Task: estimate the SevenNet-l3i5 (machine-learned potential) result for CuAuSn (No. 139) ((001) plane strained biaxially by +2%).
Answer: E$_{strained}$ − E$_{unstrained}$ 3.876 meV atom⁻¹ and average in-plane stress (σ$_{xx}$ + σ$_{yy}$)/2 (tensile > 0) 1.594 GPa

Q: What does PBEsol give for LaY$_2$B$_6$ (No. 166) ((0001) biaxial strain, ε$_∥$ = +3%, ε$_⊥$ = 0) (remark: doubtful)?
A: The E$_{strained}$ − E$_{unstrained}$ is 18.73 meV atom⁻¹.

Q: What does SevenNet-0+D3(BJ) (machine-learned potential) give for Al$_2$TaNbO$_8$ (No. 8) ((100) plane strained biaxially by -2%)?
A: The E$_{strained}$ − E$_{unstrained}$ is 9.434 meV atom⁻¹ and the average in-plane stress (σ$_{xx}$ + σ$_{yy}$)/2 (tensile > 0) is -6.367 GPa.

Task: estimate the PET-MAD-S 1.6 (machine-learned potential) result for rhenium triboride (No. 166) ((0001) plane strained biaxially by -3%).
Answer: E$_{strained}$ − E$_{unstrained}$ 28.30 meV atom⁻¹ and average in-plane stress (σ$_{xx}$ + σ$_{yy}$)/2 (tensile > 0) -18.62 GPa

Task: estimate the EAM (force field) result for CoPt (P-3m1) (+1% biaxial strain in the (0001) plane).
Answer: E$_{strained}$ − E$_{unstrained}$ 2.723 meV atom⁻¹ and average in-plane stress (σ$_{xx}$ + σ$_{yy}$)/2 (tensile > 0) 3.332 GPa

Task: estimate the PET-OMAD-S (machine-learned potential) result for MgCdTe$_2$ (No. 38) (+1% axial strain in the [010] direction).
Answer: E$_{strained}$ − E$_{unstrained}$ 0.288 meV atom⁻¹ and uniaxial stress (tension positive) 0.256 GPa

Q: What does PBEsol give for HfZrPt$_2$Pd$_4$ (No. 123) ((110) plane strained biaxially by +1.6%)?
A: The E$_{strained}$ − E$_{unstrained}$ is 7.352 meV atom⁻¹ and the average in-plane stress (σ$_{xx}$ + σ$_{yy}$)/2 (tensile > 0) is 4.549 GPa.

Task: estimate the CHGNet 0.3.0 (machine-learned potential) result for alpha-Sr$_2$VO$_4$ (No. 139) ((001) plane strained biaxially by +0.75%).
Answer: E$_{strained}$ − E$_{unstrained}$ 0.471 meV atom⁻¹ and average in-plane stress (σ$_{xx}$ + σ$_{yy}$)/2 (tensile > 0) 0.542 GPa

Task: estimate the Vashishta (force field) result for high tridymite (silica) (strained +1.2% in shear between [1$\bar{1}$00] and [0001]).
Answer: E$_{strained}$ − E$_{unstrained}$ 0.154 meV atom⁻¹ and shear stress component 0.250 GPa

Task: estimate the PBEsol result for La$_6$TiNbBi$_{10}$ (No. 162) ((0001) plane strained biaxially by -0.5%) (remark: doubtful).
Answer: E$_{strained}$ − E$_{unstrained}$ 0.471 meV atom⁻¹

Q: What does EAM (force field) give for TaMoFe4 (P-3m1) (-1.2% biaxial strain in the (0001) plane)?
A: The E$_{strained}$ − E$_{unstrained}$ is 4.473 meV atom⁻¹ and the average in-plane stress (σ$_{xx}$ + σ$_{yy}$)/2 (tensile > 0) is -4.611 GPa.

Q: What does HSEsol give for NiAg$_5$In$_4$ (No. 12) ((001) biaxial strain, ε$_∥$ = +2.4%, ε$_⊥$ = 0) (remark: doubtful)?
A: The E$_{strained}$ − E$_{unstrained}$ is 11.53 meV atom⁻¹.